Relaxed structures from a DFT study of As on Ga's site near the interface of HfO2 on GaAs(110)

They can include metastable forms and reference structures, such as a clean host or a free molecule. Learned potentials proposed many of the starting structures, and made any amorphous part.

A periodic cell (As49Ga47H4Hf39O78, charge -1, net moment 1 μB), relaxed in HSE06:
217
Lattice="11.3358 0 0 0 12.0234 0 -0.0142 0.5917 27.5038" pbc="T T T"
Ga 8.268 2.302 0.101
As 6.91 4.372 0.295
As 1.222 0.075 0.404
As 1.349 4.044 0.45
Ga 2.803 2.011 0.484
Ga 8.702 10.371 0.473
Ga 8.577 6.107 0.632
As 1.295 8.107 0.74
As 7.473 8.242 0.653
Ga 2.631 6.063 0.794
As 4.856 10.171 1.21
Ga 2.474 10.213 1.343
Ga 5.873 0.15 2.136
As 9.773 2.251 2.24
Ga 11.237 0.29 2.417
As 4.313 2.086 2.429
Ga 5.637 4.178 2.415
Ga 0.009 4.09 2.483
As 4.338 6.249 2.496
Ga 5.718 8.311 2.45
As 9.94 6.092 2.614
As 9.932 10.253 2.577
Ga 11.18 8.169 2.664
As 2.639 10.232 4.004
As 7.039 0.169 4.342
Ga 8.465 2.168 4.33
As 1.488 4.154 4.433
As 7.037 4.159 4.445
As 1.311 0.233 4.463
Ga 2.933 2.128 4.453
Ga 2.879 6.219 4.479
Ga 8.426 6.166 4.523
As 7.06 8.212 4.502
Ga 8.458 10.226 4.51
As 1.35 8.205 4.573
As 9.9 2.192 6.356
Ga 0.017 4.179 6.402
As 4.175 10.201 6.414
Ga 5.648 12.158 6.368
Ga 11.303 0.185 6.532
As 4.258 2.151 6.5
Ga 5.644 4.173 6.459
As 4.261 6.202 6.505
As 9.91 6.179 6.479
Ga 5.636 8.242 6.489
As 9.894 10.206 6.514
Ga 11.296 8.209 6.593
Ga 8.487 2.185 8.37
As 1.439 4.19 8.397
As 7.085 12.183 8.37
Ga 2.823 2.165 8.487
As 7.062 4.183 8.465
Ga 2.844 6.196 8.507
Ga 8.486 6.187 8.477
As 1.432 8.193 8.541
As 7.072 8.206 8.485
Ga 2.838 10.215 8.463
Ga 8.511 10.192 8.531
As 1.394 12.2 8.533
As 9.956 2.206 10.348
Ga 0.046 4.2 10.381
Ga 5.658 12.193 10.353
As 4.221 2.157 10.5
Ga 5.609 4.181 10.457
As 4.242 6.214 10.535
As 9.915 6.175 10.468
Ga 5.631 8.24 10.469
As 4.184 10.222 10.5
As 9.979 10.162 10.531
Ga 0.038 8.146 10.553
Ga 0.003 12.212 10.575
As 7.269 12.188 12.214
Ga 8.481 2.285 12.266
As 1.513 4.172 12.342
Ga 8.372 6.217 12.372
As 7.013 4.198 12.452
As 7.012 8.233 12.47
Ga 8.558 10.124 12.517
Ga 2.725 10.215 12.521
Ga 2.898 2.132 12.6
As 1.444 8.118 12.588
Ga 2.96 6.145 12.664
As 1.35 12.237 12.667
Ga 5.672 12.103 13.946
As 10.005 2.349 14.211
Ga 11.321 4.504 14.163
As 9.667 6.249 14.413
Ga 11.173 8.204 14.436
As 4.153 10.235 14.427
Ga 5.687 4.16 14.545
Ga 5.637 8.248 14.523
As 4.339 2.062 14.576
Ga 11.114 12.241 14.65
As 9.786 10.202 14.69
As 4.289 6.184 14.761
H 8.961 2.416 15.303
O 1.154 5.066 15.436
O 6.474 11.687 15.611
H 6.594 8.471 15.74
O 7.02 4.127 15.963
O 0.4 8.032 16.321
O 0.081 0.739 16.521
Hf 4.369 11.94 16.635
Hf 8.326 5.622 16.739
Hf 1.57 6.268 16.833
O 8.657 7.912 17.211
O 9.059 3.826 17.315
Hf 10.237 9.081 17.343
O 6.53 6.305 17.425
Hf 7.234 11.621 17.396
O 3.077 1.205 17.476
O 5.857 1.201 17.476
O 2.739 10.77 17.492
Hf 6.922 2.873 17.628
O 3.232 7.503 17.63
O 8.525 1.325 17.689
Hf 10.387 2.342 17.665
O 2.891 4.932 17.714
O 5.371 10.525 17.783
O 8.985 10.678 17.825
O 5.088 3.787 17.851
Hf 4.639 5.952 18.013
O 0.239 5.559 18.054
Hf 1.295 12.208 18.072
O 1.078 2.471 18.213
Hf 3.205 3.033 18.392
Hf 3.702 9.306 18.491
O 8.72 5.972 18.729
O 0.076 10.43 18.673
Hf 7.414 7.585 18.919
O 10.81 0.942 19.136
O 10.627 7.961 19.063
O 5.276 7.763 19.209
O 7.253 11.807 19.492
Hf 10.547 5.956 19.645
Hf 9.318 11.715 19.624
O 7.16 3.22 19.661
O 10.423 3.468 19.68
O 2.156 9.085 19.866
O 7.674 9.295 19.86
O 1.929 0.69 19.995
O 4.331 2.15 20.044
O 4.947 5.232 19.968
O 2.248 3.762 20.052
O 4.2 10.394 20.226
Hf 0.168 9.172 20.382
Hf 0.723 2.42 20.453
Hf 6.28 10.49 20.663
O 7.249 6.831 20.807
Hf 8.779 3.411 20.937
O 8.95 1.267 20.985
Hf 5.53 3.452 20.965
O 0.662 6.381 21.049
O 10.14 10.614 21.09
Hf 3.5 0.565 21.242
O 9.397 5.304 21.208
Hf 5.266 6.794 21.258
O 3.292 7.052 21.373
Hf 2.268 5.175 21.565
O 5.436 12.134 21.607
O 10.057 8.065 21.688
O 5.306 8.823 21.834
Hf 3.132 9.146 21.758
O 0.181 1.295 22.109
O 0.931 3.681 22.128
O 7.228 4.354 22.112
O 4.117 4.291 22.236
O 1.143 8.92 22.233
O 7.563 10.889 22.317
O 2.953 1.823 22.629
Hf 8.172 6.287 22.574
O 3.062 11.044 22.589
O 5.959 2.34 22.701
O 9.336 3.01 22.849
Hf 9.196 9.586 22.754
Hf 9.685 0.908 22.886
Hf 0.2 7.256 23.076
O 5.884 6.51 23.171
O 7.72 8.29 23.295
O 1.791 5.91 23.377
Hf 6.284 12.303 23.397
O 9.998 6.047 23.58
Hf 0.961 2.421 23.784
O 3.561 8.599 23.826
O 10.037 11.152 23.812
Hf 5.757 8.651 23.901
O 7.934 1.165 24.044
Hf 4.254 3.073 23.97
Hf 7.622 3.21 24.013
O 10.21 8.584 24.202
O 5.516 10.621 24.201
O 4.697 1.038 24.545
O 7.828 5.355 24.474
O 10.709 1.457 24.631
Hf 3.432 11.532 24.552
O 1.695 12.505 24.712
O 2.456 3.25 24.832
O 4.03 5.074 24.805
O 0.217 4.229 24.892
O 5.948 3.571 25.01
Hf 5.846 5.707 25.211
O 0.852 7.269 25.16
Hf 2.055 5.292 25.294
O 0.906 9.863 25.305
Hf 9.852 5.104 25.351
Hf 11.299 11.673 25.432
O 5.735 7.642 25.562
Hf 2.559 8.597 25.591
O 8.846 3.417 25.766
O 3.428 10.287 26.036
Hf 10.731 8.577 26.1
O 3.091 6.826 26.423
O 9.803 6.736 26.58
O 10.027 10.446 26.611
H 3.833 2.55 26.818
H 6.565 8.741 26.962
As 7.141 0.771 27.467

A periodic cell (As49Ga47H4Hf39O78, charge -1, net moment 1 μB), relaxed in HSE06:
217
Lattice="11.3358 0 0 0 12.0234 0 -0.0142 0.5917 27.5038" pbc="T T T"
Ga 8.201 2.311 0.096
As 1.159 0.169 0.319
As 6.853 4.382 0.28
As 1.352 4.052 0.449
Ga 2.824 2.037 0.462
Ga 8.708 10.382 0.487
Ga 8.484 6.147 0.61
As 1.236 8.036 0.706
As 7.362 8.314 0.656
Ga 2.655 6.051 0.787
Ga 2.229 10.209 1.206
As 4.534 10.282 2.107
Ga 5.955 0.252 2.205
As 9.725 2.274 2.21
Ga 11.219 0.342 2.383
As 4.317 2.12 2.426
Ga 5.643 4.2 2.431
Ga 11.314 4.109 2.466
As 4.325 6.253 2.517
Ga 5.764 8.251 2.542
As 9.883 6.104 2.573
As 9.964 10.26 2.568
Ga 11.177 8.143 2.686
As 2.465 10.264 3.7
As 7.079 0.187 4.403
As 1.316 0.335 4.396
Ga 8.487 2.186 4.354
As 1.477 4.164 4.418
Ga 2.951 2.172 4.463
As 7.045 4.165 4.458
Ga 2.876 6.204 4.513
Ga 8.448 6.162 4.547
Ga 8.493 10.232 4.511
As 1.364 8.149 4.564
As 7.102 8.211 4.568
As 4.134 10.188 6.33
As 9.941 2.189 6.362
Ga 0.043 4.181 6.415
Ga 5.632 12.093 6.415
Ga 0.02 0.177 6.509
As 4.286 2.139 6.501
Ga 5.651 4.173 6.478
As 4.292 6.215 6.516
As 9.935 6.174 6.494
Ga 5.63 8.302 6.546
As 9.934 10.204 6.51
Ga -0.002 8.201 6.597
Ga 8.515 2.179 8.374
As 1.469 4.191 8.403
Ga 2.938 10.212 8.433
As 7.117 12.184 8.378
Ga 2.842 2.16 8.482
As 7.086 4.175 8.47
Ga 2.865 6.203 8.511
Ga 8.507 6.18 8.489
As 1.472 8.21 8.544
As 7.108 8.199 8.503
Ga 8.541 10.191 8.532
As 1.44 12.179 8.519
As 9.986 2.201 10.35
Ga 0.071 4.198 10.384
Ga 5.687 12.185 10.358
As 4.245 2.149 10.496
Ga 5.628 4.176 10.458
As 4.269 6.214 10.54
As 9.943 6.171 10.473
Ga 0.068 8.143 10.545
Ga 5.662 8.242 10.482
As 4.21 10.219 10.514
As 10.008 10.159 10.531
Ga 0.036 12.205 10.555
As 7.292 12.186 12.223
Ga 8.505 2.28 12.265
As 1.539 4.169 12.344
Ga 8.395 6.213 12.374
As 7.035 4.193 12.452
As 7.036 8.229 12.486
Ga 8.58 10.122 12.514
Ga 2.748 10.209 12.521
Ga 2.92 2.126 12.594
As 1.466 8.113 12.588
Ga 2.984 6.144 12.666
As 1.373 12.232 12.659
Ga 5.686 12.097 13.945
As 10.028 2.345 14.214
Ga 0.007 4.499 14.161
As 9.686 6.241 14.418
Ga 11.191 8.199 14.43
As 4.166 10.232 14.437
Ga 5.703 4.156 14.538
Ga 5.657 8.249 14.535
As 4.354 2.058 14.575
Ga 11.137 12.236 14.639
As 9.808 10.198 14.69
As 4.311 6.181 14.77
H 8.985 2.407 15.309
O 1.172 5.059 15.44
O 6.484 11.683 15.613
H 6.601 8.477 15.762
O 7.029 4.125 15.965
O 0.41 8.027 16.322
O 0.088 0.736 16.521
Hf 4.375 11.942 16.633
Hf 8.334 5.618 16.737
Hf 1.572 6.266 16.834
O 8.665 7.909 17.21
O 9.064 3.823 17.318
Hf 10.243 9.079 17.333
O 6.538 6.302 17.428
Hf 7.236 11.617 17.396
O 3.082 1.205 17.476
O 5.863 1.2 17.477
O 2.742 10.77 17.491
Hf 6.927 2.872 17.628
O 3.235 7.502 17.63
O 8.534 1.32 17.694
Hf 10.393 2.338 17.654
O 2.894 4.931 17.719
O 5.376 10.527 17.792
O 8.986 10.671 17.825
O 5.092 3.785 17.852
Hf 4.641 5.952 18.001
O 0.239 5.553 18.053
Hf 1.3 12.207 18.069
O 1.082 2.472 18.213
Hf 3.208 3.033 18.392
Hf 3.702 9.306 18.487
O 8.724 5.969 18.731
O 0.078 10.43 18.669
Hf 7.42 7.583 18.914
O 10.815 0.946 19.134
O 10.635 7.956 19.055
O 5.278 7.763 19.209
O 7.258 11.808 19.493
Hf 10.548 5.952 19.643
Hf 9.322 11.718 19.613
O 7.158 3.222 19.661
O 10.424 3.47 19.681
O 2.157 9.081 19.865
O 7.67 9.291 19.865
O 1.929 0.687 19.997
O 4.33 2.149 20.047
O 4.935 5.232 19.969
O 2.248 3.759 20.053
O 4.195 10.393 20.226
Hf 0.721 2.419 20.448
Hf 0.169 9.17 20.373
Hf 6.275 10.493 20.651
O 7.249 6.827 20.805
Hf 8.778 3.41 20.932
O 8.946 1.269 20.98
Hf 5.526 3.456 20.963
O 0.664 6.38 21.046
O 10.136 10.611 21.079
Hf 3.493 0.569 21.249
O 9.398 5.301 21.214
Hf 5.263 6.804 21.244
O 3.29 7.056 21.39
Hf 2.269 5.172 21.561
O 5.431 12.132 21.605
O 10.054 8.059 21.674
O 5.301 8.829 21.838
Hf 3.127 9.152 21.759
O 0.17 1.294 22.102
O 0.92 3.684 22.125
O 7.22 4.349 22.109
O 4.11 4.282 22.237
O 1.14 8.92 22.229
O 7.55 10.884 22.318
O 2.93 1.836 22.622
Hf 8.167 6.281 22.571
O 3.068 11.047 22.595
O 5.948 2.336 22.705
Hf 9.192 9.584 22.734
Hf 9.672 0.91 22.879
O 9.321 3.007 22.852
Hf 0.195 7.252 23.063
O 5.875 6.513 23.163
O 7.724 8.285 23.294
O 1.78 5.903 23.372
Hf 6.273 12.295 23.395
O 9.984 6.055 23.594
Hf 0.954 2.418 23.772
O 3.554 8.641 23.849
O 10.024 11.151 23.8
Hf 5.765 8.65 23.896
O 7.919 1.16 24.048
Hf 4.234 3.063 23.967
Hf 7.6 3.205 24.004
O 10.227 8.595 24.174
O 5.522 10.616 24.225
O 4.67 1.018 24.535
O 7.812 5.344 24.47
O 10.704 1.456 24.62
Hf 3.432 11.491 24.575
O 1.695 12.482 24.694
O 2.436 3.245 24.836
O 4.01 5.068 24.789
O 0.193 4.237 24.902
O 5.928 3.565 25.008
Hf 5.822 5.704 25.195
O 0.85 7.264 25.157
Hf 2.036 5.29 25.288
O 0.921 9.866 25.314
Hf 9.824 5.107 25.36
Hf 11.293 11.671 25.41
O 5.741 7.639 25.556
Hf 2.565 8.596 25.617
O 8.816 3.409 25.781
Hf 10.724 8.571 26.076
O 3.452 10.278 26.107
O 3.104 6.815 26.418
O 9.733 6.772 26.568
O 10.007 10.434 26.602
H 3.858 2.567 26.802
H 6.404 8.872 26.998
As 7.081 0.737 27.491

A periodic cell (As49Ga47H4Hf39O78, charge -2), relaxed in HSE06:
217
Lattice="11.3358 0 0 0 12.0234 0 -0.0142 0.5917 27.5038" pbc="T T T"
Ga 8.246 2.305 0.119
As 6.886 4.376 0.293
As 1.159 0.123 0.352
As 1.323 4.058 0.443
Ga 2.779 2.023 0.473
Ga 8.681 10.375 0.481
Ga 8.543 6.12 0.634
As 1.255 8.095 0.697
As 7.438 8.257 0.671
Ga 2.614 6.072 0.789
As 4.772 10.184 1.182
Ga 2.342 10.239 1.346
Ga 5.832 0.128 2.144
As 9.74 2.275 2.241
Ga 11.208 0.321 2.395
As 4.292 2.091 2.423
Ga 5.611 4.187 2.42
Ga 11.325 4.104 2.493
As 4.32 6.266 2.495
Ga 5.665 8.363 2.469
As 9.911 6.1 2.61
As 9.931 10.262 2.568
Ga 11.17 8.167 2.656
As 2.616 10.263 3.789
Ga 8.436 2.162 4.339
As 1.305 0.238 4.406
As 7.005 0.163 4.359
As 1.492 4.168 4.432
As 7.024 4.167 4.449
Ga 2.916 2.125 4.455
Ga 2.869 6.248 4.487
Ga 8.403 6.189 4.528
As 1.369 8.244 4.527
As 7.027 8.231 4.522
Ga 8.447 10.231 4.5
As 9.911 2.183 6.351
Ga 0.012 4.184 6.393
As 4.141 10.182 6.445
Ga 5.625 12.089 6.418
Ga -0.001 0.175 6.504
As 4.268 2.131 6.495
Ga 5.627 4.172 6.462
As 4.277 6.221 6.508
As 9.923 6.198 6.471
As 9.9 10.21 6.504
Ga -0.003 8.23 6.565
Ga 5.631 8.298 6.553
Ga 8.508 2.183 8.372
As 1.445 4.191 8.391
As 7.112 12.19 8.384
Ga 2.825 2.159 8.471
As 7.078 4.182 8.457
Ga 2.847 6.204 8.496
Ga 8.513 6.183 8.48
As 1.456 8.214 8.539
As 7.108 8.193 8.512
Ga 2.928 10.215 8.505
Ga 8.53 10.193 8.532
As 1.421 12.178 8.526
As 9.977 2.204 10.356
Ga 0.068 4.196 10.382
Ga 5.623 4.18 10.446
Ga 5.677 12.188 10.359
As 4.233 2.153 10.491
As 4.255 6.213 10.532
As 9.938 6.167 10.476
Ga 0.059 8.142 10.54
Ga 5.653 8.238 10.481
As 10 10.16 10.534
As 4.207 10.22 10.568
Ga 0.026 12.208 10.559
As 7.285 12.187 12.227
Ga 8.497 2.282 12.267
As 1.535 4.167 12.345
As 7.024 4.193 12.449
Ga 8.39 6.21 12.373
As 7.031 8.226 12.487
Ga 8.574 10.122 12.514
Ga 2.919 2.126 12.593
As 1.458 8.111 12.59
Ga 2.74 10.208 12.555
Ga 2.98 6.143 12.663
As 1.367 12.233 12.667
Ga 5.682 12.092 13.952
As 10.021 2.346 14.217
Ga 0.005 4.498 14.162
As 9.682 6.239 14.419
Ga 11.186 8.196 14.432
Ga 5.701 4.152 14.538
Ga 5.658 8.242 14.537
As 4.166 10.226 14.462
As 4.351 2.055 14.577
Ga 11.132 12.237 14.642
As 9.804 10.197 14.692
As 4.307 6.177 14.769
H 8.981 2.411 15.315
O 1.172 5.059 15.439
O 6.49 11.685 15.615
H 6.605 8.467 15.763
O 7.031 4.121 15.962
O 0.407 8.027 16.324
O 0.085 0.735 16.521
Hf 4.374 11.94 16.64
Hf 8.332 5.617 16.737
Hf 1.569 6.265 16.836
O 8.661 7.911 17.21
O 9.063 3.823 17.318
Hf 10.241 9.081 17.337
O 6.536 6.298 17.422
Hf 7.237 11.616 17.401
O 3.076 1.205 17.474
O 5.86 1.198 17.48
O 2.742 10.77 17.497
Hf 6.924 2.871 17.627
O 3.231 7.501 17.626
O 8.528 1.322 17.691
Hf 10.39 2.338 17.66
O 2.89 4.932 17.723
O 5.088 3.783 17.841
O 5.376 10.524 17.79
O 8.989 10.675 17.828
O 0.234 5.552 18.05
Hf 4.64 5.95 18.002
Hf 1.296 12.203 18.071
O 1.078 2.472 18.211
Hf 3.206 3.031 18.392
Hf 3.703 9.302 18.489
O 8.721 5.97 18.727
O 0.083 10.425 18.667
Hf 7.414 7.581 18.915
O 10.811 0.94 19.134
O 10.632 7.956 19.057
O 5.276 7.76 19.199
O 7.254 11.805 19.495
Hf 10.546 5.952 19.643
Hf 9.317 11.717 19.626
O 7.158 3.219 19.658
O 10.423 3.467 19.681
O 2.156 9.077 19.861
O 7.67 9.292 19.855
O 1.927 0.687 19.992
O 4.332 2.147 20.038
O 4.952 5.226 19.959
O 2.25 3.756 20.053
O 4.198 10.391 20.224
Hf 0.169 9.167 20.378
Hf 0.721 2.417 20.452
Hf 6.278 10.486 20.662
O 7.246 6.827 20.802
Hf 8.777 3.412 20.937
O 8.947 1.268 20.98
Hf 5.529 3.449 20.965
O 0.661 6.376 21.043
O 10.141 10.61 21.083
Hf 3.499 0.561 21.237
O 9.393 5.304 21.206
Hf 5.265 6.787 21.254
O 3.29 7.044 21.36
Hf 2.264 5.172 21.563
O 5.434 12.131 21.603
O 10.055 8.062 21.677
O 5.304 8.817 21.825
Hf 3.13 9.138 21.757
O 0.175 1.293 22.104
O 0.924 3.679 22.123
O 7.225 4.353 22.109
O 4.116 4.292 22.23
O 1.141 8.912 22.227
O 7.561 10.89 22.31
O 2.953 1.82 22.62
Hf 8.164 6.285 22.575
O 3.056 11.04 22.58
O 5.954 2.338 22.695
Hf 9.192 9.581 22.747
O 9.33 3.008 22.845
Hf 9.678 0.902 22.883
Hf 0.191 7.251 23.074
O 5.879 6.506 23.164
O 7.712 8.289 23.286
O 1.787 5.905 23.372
Hf 6.279 12.302 23.395
O 9.988 6.041 23.578
Hf 0.947 2.423 23.783
O 3.555 8.581 23.814
O 10.021 11.149 23.805
Hf 5.742 8.644 23.899
O 7.928 1.164 24.04
Hf 4.249 3.072 23.967
Hf 7.623 3.21 24.02
O 10.209 8.581 24.186
O 5.509 10.617 24.183
O 4.693 1.038 24.54
O 7.819 5.357 24.474
Hf 3.417 11.539 24.54
O 10.694 1.456 24.621
O 1.68 12.508 24.694
O 2.448 3.249 24.82
O 4.025 5.068 24.804
O 0.208 4.226 24.886
O 5.943 3.566 25.004
O 0.837 7.261 25.146
Hf 5.84 5.702 25.221
Hf 2.048 5.292 25.295
O 0.89 9.865 25.293
Hf 9.846 5.107 25.357
Hf 11.287 11.675 25.437
O 5.737 7.637 25.558
Hf 2.536 8.597 25.587
O 8.837 3.42 25.764
O 3.427 10.279 26.001
Hf 10.709 8.579 26.1
O 3.084 6.826 26.41
O 9.773 6.747 26.572
O 10.005 10.444 26.599
H 3.816 2.57 26.81
H 6.534 8.769 26.979
As 7.119 0.773 27.474

A periodic cell (As49Ga47H4Hf39O78, charge -2), relaxed in HSE06:
217
Lattice="11.3358 0 0 0 12.0234 0 -0.0142 0.5917 27.5038" pbc="T T T"
Ga 8.248 2.346 0.15
As 6.931 4.454 0.317
As 1.311 0.069 0.379
As 1.286 4.005 0.445
Ga 8.74 10.377 0.424
Ga 2.834 2.032 0.48
Ga 8.536 6.308 0.564
Ga 2.84 10.171 0.633
As 1.317 8.136 0.742
Ga 2.541 6.025 0.832
As 5.145 9.924 1.3
Ga 5.859 0.1 2.101
As 9.79 2.195 2.217
Ga 5.622 4.119 2.41
Ga 0.015 0.257 2.478
As 4.287 2.034 2.455
Ga 11.249 4.113 2.465
As 4.231 6.116 2.551
As 9.93 6.207 2.562
As 9.914 10.27 2.566
Ga 11.266 8.264 2.722
Ga 5.047 8.358 3.129
As 3.285 9.697 4.248
As 7.024 0.138 4.32
Ga 8.46 2.136 4.304
Ga 2.782 2.03 4.431
As 1.377 4.059 4.437
As 7.039 4.132 4.427
Ga 2.788 6.022 4.514
Ga 8.433 6.141 4.489
As 7.064 8.17 4.514
Ga 8.451 10.201 4.509
As 1.379 12.097 4.476
As 1.471 8.084 4.628
Ga 5.616 12.149 6.324
Ga 11.29 0.258 6.398
As 9.809 2.192 6.387
Ga 5.636 4.117 6.45
Ga 11.289 4.142 6.413
As 4.207 2.123 6.452
As 4.253 6.138 6.501
As 9.899 6.176 6.47
Ga 5.723 8.12 6.545
As 4.247 10.077 6.479
As 9.908 10.222 6.499
Ga 11.299 8.21 6.565
Ga 8.425 2.157 8.383
As 1.419 4.157 8.392
Ga 2.752 10.196 8.447
As 7.041 12.14 8.353
Ga 2.813 2.13 8.466
As 7.034 4.164 8.48
Ga 8.496 6.146 8.481
Ga 2.839 6.155 8.498
As 1.407 8.147 8.54
Ga 8.516 10.171 8.505
As 1.341 12.197 8.476
As 7.101 8.163 8.553
As 9.932 2.18 10.345
Ga 5.633 12.171 10.342
Ga 0.04 4.166 10.383
As 4.203 2.14 10.495
Ga 5.587 4.17 10.464
As 9.914 6.142 10.48
As 4.218 6.199 10.545
Ga 5.613 8.222 10.49
As 9.969 10.147 10.526
As 4.154 10.203 10.467
Ga -0.001 12.195 10.549
Ga 0.022 8.125 10.555
As 7.255 12.171 12.202
Ga 8.467 2.269 12.265
As 1.497 4.153 12.355
Ga 8.359 6.203 12.375
As 6.997 4.185 12.462
As 6.996 8.223 12.492
Ga 8.551 10.112 12.513
Ga 2.716 10.206 12.506
Ga 2.89 2.117 12.597
As 1.431 8.109 12.594
Ga 2.941 6.133 12.666
As 1.337 12.226 12.659
Ga 5.674 12.095 13.947
As 9.986 2.337 14.218
Ga 11.306 4.493 14.176
As 9.655 6.244 14.421
Ga 11.164 8.199 14.444
As 4.14 10.236 14.423
Ga 5.616 8.243 14.539
As 4.337 2.053 14.573
Ga 5.677 4.16 14.557
As 9.777 10.198 14.696
Ga 11.11 12.236 14.651
As 4.265 6.178 14.769
H 8.947 2.392 15.316
O 1.127 5.05 15.464
O 6.48 11.696 15.613
H 6.559 8.464 15.768
O 7.011 4.135 15.978
O 0.393 8.03 16.331
O 0.078 0.747 16.526
Hf 4.361 11.953 16.629
Hf 8.32 5.63 16.754
Hf 1.568 6.267 16.841
O 8.651 7.914 17.225
O 9.057 3.832 17.318
O 6.526 6.311 17.446
Hf 10.23 9.087 17.353
Hf 7.22 11.623 17.408
O 3.075 1.219 17.475
O 5.854 1.212 17.479
O 2.738 10.783 17.497
Hf 6.92 2.882 17.646
O 3.234 7.506 17.647
O 8.524 1.33 17.72
Hf 10.386 2.352 17.674
O 2.894 4.938 17.722
O 5.365 10.533 17.767
O 8.975 10.683 17.831
O 5.09 3.803 17.867
Hf 4.638 5.961 18.04
O 0.248 5.576 18.082
Hf 1.293 12.216 18.076
O 1.076 2.49 18.215
Hf 3.209 3.042 18.403
Hf 3.706 9.314 18.496
O 8.72 5.973 18.745
O 0.072 10.44 18.674
Hf 7.412 7.584 18.944
O 10.815 0.953 19.144
O 10.618 7.973 19.075
O 5.278 7.774 19.234
O 7.242 11.8 19.506
Hf 9.312 11.733 19.627
O 7.16 3.241 19.675
O 10.416 3.477 19.685
Hf 10.548 5.971 19.668
O 2.154 9.107 19.87
O 7.678 9.294 19.878
O 1.945 0.715 19.985
O 4.354 2.175 20.042
O 4.938 5.257 19.993
O 2.259 3.776 20.063
O 4.235 10.354 20.225
Hf 0.164 9.184 20.394
Hf 0.725 2.441 20.452
Hf 6.288 10.482 20.695
O 7.248 6.839 20.836
O 8.939 1.274 20.993
Hf 8.779 3.42 20.956
Hf 5.535 3.478 20.994
O 0.673 6.403 21.054
O 10.129 10.626 21.091
Hf 3.502 0.626 21.249
O 9.399 5.312 21.23
Hf 5.268 6.811 21.3
O 3.296 7.084 21.434
Hf 2.264 5.191 21.585
O 5.425 12.121 21.623
O 10.062 8.081 21.7
Hf 3.132 9.179 21.761
O 5.3 8.835 21.912
O 0.174 1.311 22.087
O 0.9 3.718 22.116
O 7.227 4.354 22.133
O 1.145 8.934 22.23
O 4.124 4.322 22.255
O 7.544 10.877 22.354
O 3.032 11.091 22.53
O 2.913 1.909 22.576
Hf 8.172 6.287 22.608
O 5.931 2.337 22.707
Hf 9.205 9.598 22.775
Hf 9.687 0.916 22.896
O 9.331 3.016 22.864
Hf 0.203 7.28 23.105
O 5.903 6.52 23.197
O 7.736 8.287 23.339
O 1.797 5.925 23.398
Hf 6.265 12.31 23.417
O 9.995 6.072 23.606
Hf 0.968 2.437 23.759
O 10.044 11.167 23.81
O 3.514 8.852 23.915
O 7.926 1.166 24.043
Hf 4.239 3.062 23.982
Hf 5.796 8.661 23.971
Hf 7.635 3.211 24.057
O 10.25 8.615 24.203
O 5.517 10.632 24.264
O 4.608 0.984 24.485
O 7.823 5.359 24.504
Hf 3.426 11.396 24.527
O 10.738 1.472 24.616
O 1.765 12.498 24.649
O 2.443 3.236 24.84
O 4.018 5.048 24.823
O 0.213 4.232 24.87
O 5.938 3.544 25.02
Hf 5.824 5.685 25.248
O 0.856 7.295 25.171
Hf 2.037 5.27 25.319
O 0.94 9.868 25.291
Hf 9.86 5.106 25.377
Hf 0.037 11.7 25.419
O 5.499 7.592 25.553
Hf 2.522 8.555 25.666
O 8.845 3.413 25.78
H 8.468 8.799 25.933
Hf 10.677 8.631 26.136
O 3.352 10.339 26.221
O 3.037 6.773 26.453
O 9.885 6.699 26.608
O 10.206 10.594 26.67
H 3.872 2.675 26.816
As 7.534 8.977 27.179
As 7.151 0.808 27.47
